Calculated properties

- Ru(acac)2(CO)$_{2}$* → Ru(CH$_{3}$C(O)CHC(CH$_{2}$)O)(acac)(CO)$_{2}$* + H* step on Ru(0001) with 3.8 NH per 100 Å² preadsorbed, 1.59 nm² cell, acac: acetylacetonate: harmonic transition-state theory on rev-vdW-DF2 (remark: this method missed its lab check on clean surfaces' barriers; any barrier to entering the layer is left out; may be too fast, as any rise to the separated fragments isn't counted) log10 of the reactive sticking probability at 300 °C, assuming no blocking by the layer 0.0
- MoSi$_{2}$(10$\bar{1}$1) surface reaction MoBr$_{2}$* → MoBr* + Br* (hexagonal crystal structure, Si-terminated slab): rev-vdW-DF2 stretched Mo-Br bond length in the TS geometry (bond breaking) 2.59 Å, abs(ν$_{imag}$) at the TS, rigid slab 7 cm⁻¹, transition-state net Bader charge of the adsorbate -0.21 e, ZPE(TS) − ZPE(reactant state) -0.01 eV
- non-crystalline In–Ga–Zn oxide with [In]:[Ga]:[Zn] = 3:2:1, O atom (neighbours In at 2.02 Å (which has 4 O), In at 2.07 Å (5 O), In at 2.19 Å (5 O); 2.58 Å from the defect) at an O vacancy (charge +2; the missing O was bonded to 4 In; nearest metals In at 2.3 Å, In at 2.5 Å, In at 2.6 Å, In at 2.9 Å and In at 3.2 Å): LAK with a full core hole on r2SCAN geometries (remark: such values missed their lab check; a learned potential made the glass) chemical shift of the O K absorption edge onset vs. the same atom with the defect absent -0.82 eV, O K-edge XAS centroid shift vs. the same atom in the defect-free structure -0.09 eV
- non-crystalline In–Ga–Zn oxide with [In]:[Ga]:[Zn] = 1:4:1, O atom (bonded to 2 In and 1 Ga; to 2 In and 2 Ga without the defect; 2.33 Å from the defect) at an O vacancy (charge +2; the missing O was bonded to 1 In, 2 Ga and 1 Zn; nearest metals Ga at 1.9 Å, Zn at 2.2 Å, In at 2.3 Å, Ga at 2.4 Å and Ga at 3.5 Å): r2SCAN (remark: not checked against measurements; a learned potential made the glass; includes a lasting rearrangement of the glass; without the cell's charged background, about 0.2 eV higher per unit of positive charge; with the core hole its sign may differ) initial-state O 1s core-level shift (CLS) from the mean O binding energy in the defect-free film 0.26 eV, initial-state ΔBE(O 1s) vs. the same atom without the defect 0.11 eV
- B1 magnesium oxide, Ti$_{Mg}$ center, total magnetization (μB): 1 for q = +1, 2 for q = 0: r2SCAN (remark: this method missed its lab check) (0/+) level relative to the valence band maximum 4.22 eV, (0/+) level's depth below the conduction band minimum 1.47 eV
- the reaction (CH3)2NNH2* → N(CH3)2* + NH2* on Ir(111) precovered with 1.9 (EtCp) per nm², 1.61 nm² cell: harmonic transition-state theory on r2SCAN+rVV10//rev-vdW-DF2 (remark: the same calculation in rev-vdW-DF2 missed its lab check on clean surfaces' barriers; any barrier to entering the layer is left out; may be too fast, as any rise to the separated fragments isn't counted) log10 of the reactive sticking probability at 300 °C, assuming no blocking by the layer 0.0
- initially clean NbN(100) after O-for-N substitution at 1.3 nm⁻², periodic surface cell, 0.78 nm² in area: r2SCAN+rVV10 (remark: a rebuilt layer, which a real surface needn't reach; from a provisional projection) mean ICOHP per O–Nb bond, added O with 1 Nb neighbours -12.02 eV, mean O-Nb bond order (ICOBI) for added O bonded to 1 Nb 2.00
- SiH$_{4}$* dissociation to SiH$_{3}$* + H* over Si-precovered, Si-terminated NiSi$_{2}$(111) (15.6 adatoms/nm²), slab area 1.15 × 10⁻¹⁴ cm² per cell: harmonic transition-state theory on r2SCAN+rVV10//rev-vdW-DF2 (remark: the same calculation in rev-vdW-DF2 missed its lab check on clean surfaces' barriers) 200 °C forward rate constant, log10(k/s⁻¹) 3.0, 300 °C forward rate constant, log10(k/s⁻¹) 4.4, 400 °C forward rate constant, log10(k/s⁻¹) 5.5, log10 of the reactive uptake coefficient per gas-surface collision at T = 300 °C -7.7